{"formula": "K3Mn2NiF9", "sg": "P63/mmc", "xc": "PBE+U", "volume [A^3/atom]": 15}
{"formula": "rutile hafnium dioxide", "case": "+3.6% uniaxial strain along [100], other dimensions held", "xc": "GGA-PBEsol", "remark": "doubtful", "static dielectric constant ε_0": 31, "experimental value": "unstrained HfO2 (phase not stated): static permittivity 21 (approximate value)"}
{"formula": "CSi3", "sg": "R3m", "case": "-1.2% biaxial strain in the (0001) plane", "xc": "GGA-PBE", "volume [A^3/atom]": 15}
{"formula": "mercuric sulfide", "sg": "P63/mmc", "xc": "GGA-PBEsol", "calculated band gap [eV]": 0.0, "experimental value": "HgS (cinnabar (alpha), P3121): band gap 2.1 eV (direct)"}
{"formula": "cesium vanadium bromide CsVBr3", "sg": "P63/mmc", "case": "spins alternating (0001) planes", "xc": "GGA-PBEsol", "magnetic moment [μ_B/atom]": 0.0}
{"formula": "strontium hafnium zirconium oxide Sr3HfZr2O9", "sg": "P4/mmm", "case": "+2% uniaxial strain along [001], other dimensions held", "xc": "r²SCAN", "calculated minimum direct band gap [eV]": 4.250}
{"formula": "HfZrN2", "sg": "P-6m2", "case": "-3.6% biaxial strain in the (0001) plane", "xc": "PET-MAD-S 1.6 (machine-learned potential)", "remark": "without LO-TO splitting", "ω_max(Γ) [1/cm]": 676}
{"formula": "Hg2ZnSTe2", "sg": "P3m1", "xc": "r2SCAN+D3(BJ)", "modulus of rigidity (Hill average) [GPa]": 12.29, "modulus of elasticity (Hill average) [GPa]": 33.94, "elastic constant C11 [GPa]": 59.94, "elastic constant C12 [GPa]": 39.29, "elastic constant C13 [GPa]": 35.79, "elastic constant C33 [GPa]": 90.77}
{"formula": "HfZrO4", "sg": "Pc", "xc": "HSE", "calculated minimum direct band gap [eV]": 5.958}
{"formula": "indium aluminum arsenide In7AlAs8", "sg": "Pmm2", "xc": "RPBE+D3", "remark": "doubtful: it includes the strain energy of another functional's geometry", "formation energy from the elements [eV/atom]": -0.3}
{"formula": "WMo2", "sg": "P-3m1", "case": "-0.5% biaxial strain in the (0001) plane", "xc": "PET-MAD-S 1.6 (machine-learned potential)", "minimum optical phonon frequency ω_min at the Γ point (imaginary modes negative) [1/cm]": 159.3}
{"formula": "sodium barium bismuth phosphide Na3Ba3BiP2", "sg": "P-6", "case": "+3.6% shear strain between [0001] and [11-20]", "xc": "GGA-PBEsol", "electron effective mass [m_e]": 0.20}
{"formula": "MnMo2CoGe2", "sg": "P3m1", "xc": "GGA-PBEsol", "magnetic moment [μ_B/atom]": 0.5}
{"formula": "Ti6AgAu intermetallic", "sg": "I4/mmm", "xc": "WC", "calculated band gap [eV]": 0.0}
{"formula": "magnesium zinc oxide Mg3ZnO4", "sg": "P-43m", "xc": "PET-OMat-S (machine-learned potential)", "volume [A^3/atom]": 12}
{"formula": "Pb2Sn4Se3Te3", "sg": "P2/m", "case": "-2.4% biaxial strain in the (001) plane", "xc": "PET-MAD-S 1.6 (machine-learned potential)", "ΔE vs. the undeformed cell [meV atom⁻¹]": 6.074, "average in-plane normal stress (+ tensile, − compressive) [GPa]": -1.330}